First-principles data

Compound, Case, Method, Remark, Nuclear quadrupole interaction constant C_Q(¹¹⁵In) [MHz]
amorphous InGaZnO4, "In atom (bonded to 5 O; 1.90 Å from the defect) at an O vacancy (charge +2; the missing O was bonded to 2 In and 1 Zn; nearest metals In at 1.9 Å, In at 2.3 Å, Zn at 2.4 Å, Ga at 3.4 Å and Ga at 3.5 Å)", LAK on r²SCAN geometries, "such values missed their lab check, which had only other elements; a learned potential made the glass; includes a lasting rearrangement of the glass", -365